Simulation summary

Ni2Cu5Al (space group Pbam), neutral Ni vacancy, 32-atom cell, from the pure elements by r2SCAN meta-GGA -> formation energy 1.37 eV